First-principles data

With r2SCAN meta-GGA, we obtain for a Ga atom (bonded to 4 O; to 5 O without the defect; 1.69 Å from the defect) at an O vacancy with one H 4.0 Å away (charge +1; as H on metal; the missing O was bonded to 3 Ga; the metals nearest to the vacant site are Ga at 1.7 Å, Ga at 2.1 Å, Ga at 2.4 Å, Ga at 3.0 Å and Ga at 3.4 Å) in amorphous gallium-zinc oxide (5:1 Ga:Zn) (remark: not checked against measurements; a learned potential made the glass; includes a lasting rearrangement of the glass; without the cell's charged background, about 0.2 eV higher per unit of positive charge; with the core hole its sign may differ) a ΔEB(Ga 1s, initial state) with respect to the pristine-film Ga average of 0.84 eV and a Ga 1s binding energy shift in the initial-state approximation, relative to the same atom without the defect of 0.97 eV. With r2SCAN meta-GGA, we obtain for a Ga atom (bonded to 4 O; 2.88 Å from the defect) at interstitial H (charge +1; as a hydroxyl; nearest metals Ga at 2.4 Å, Ga at 2.5 Å, In at 2.6 Å, Ga at 2.9 Å and In at 3.3 Å) in amorphous indium-gallium oxide (1:2 In:Ga) (remark: not checked against measurements; a learned potential made the glass; includes a lasting rearrangement of the glass; without the cell's charged background, about 0.2 eV higher per unit of positive charge; with the core hole its sign may differ) a ΔEB(Ga 1s, initial state) with respect to the pristine-film Ga average of -0.16 eV and a Ga 1s binding energy shift in the initial-state approximation, relative to the same atom without the defect of -0.07 eV. Calculations on a Ga atom (bonded to 4 O; 3.18 Å from the defect) at an O vacancy holding one H (charge -1; as H on metal; the missing O was bonded to 1 In and 2 Ga; nearest metals Ga at 1.4 Å, Ga at 1.6 Å, In at 2.4 Å, Ga at 2.9 Å and Ga at 3.4 Å) in amorphous indium-gallium oxide (1:5 In:Ga) with r2SCAN meta-GGA (remark: not checked against measurements; a learned potential made the glass; metals trap two of the electrons, and in HSE06 such forms are almost never as stable as charge +1; without the cell's charged background, about 0.2 eV higher per unit of positive charge; with the core hole its sign may differ) yield a ΔEB(Ga 1s, initial state) with respect to the pristine-film Ga average of -0.86 eV and a Ga 1s binding energy shift in the initial-state approximation, relative to the same atom without the defect of -0.14 eV. With r2SCAN meta-GGA, we obtain for a Ga atom (bonded to 4 O; 3.47 Å from the defect) at interstitial H (charge +1; as a hydroxyl; nearest metals Ga at 2.4 Å, Zn at 2.5 Å, In at 2.6 Å, In at 2.8 Å and Zn at 3.4 Å) in amorphous In-Ga-Zn oxide (In:Ga:Zn = 1:4:1) (remark: not checked against measurements; a learned potential made the glass; without the cell's charged background, about 0.2 eV higher per unit of positive charge; with the core hole its sign may differ) a ΔEB(Ga 1s, initial state) with respect to the pristine-film Ga average of 0.08 eV and a Ga 1s binding energy shift in the initial-state approximation, relative to the same atom without the defect of 0.14 eV.